Simulation summary

We ran MACE-MPA-0 (machine-learned potential) on SnBi2O6 (P-31m, trigonal) (7.5 GPa) and found that its volume is 14 Å³ per atom.

When Cu2SnS2Te (Imm2) is calculated with PET-OMat-S (machine-learned potential), the volume is 23 Å³ per atom.

We ran HSE06+D3(BJ) on C14H12O8S4 (P-1, triclinic) (ε = +1% along [001], all other strain components zero) and found that its computed band gap is 1.6 eV.

We ran SevenNet-l3i5 (machine-learned potential) on Ru3PtGa4 (R-3m, rhombohedral) and found that its bulk modulus is 195 GPa.

When PbH4O2Br2 (C2/m) is calculated with SG4, the lowest optical phonon at the zone centre (negative if imaginary) is 11.03 cm⁻¹.

When BaNbSbO6 (P312, trigonal) is calculated with HLE17, the onset of strong absorption (10 per μm) is 3.727 eV, the reflectance at 589 nm is 12.02 %, the refractive index at 589 nm is 2.062, the extinction coefficient at 589 nm is 0.000, the refractive index at 193 nm is 1.777 and the extinction coefficient at 193 nm is 0.518.

We ran DD-PBE0 on Ca2PN3 (Cmce, orthorhombic) and found that its onset of strong absorption (10 per μm) is 4.906 eV, its reflectance at 589 nm is 13.23 %, its refractive index at 589 nm is 2.143, its extinction coefficient at 589 nm is 0.000, its refractive index at 193 nm is 2.566 and its extinction coefficient at 193 nm is 0.716.

We ran BLYP on MgCdS2 (P4/mmm, tetragonal) (12 GPa) and found that its volume is 18 Å³ per atom.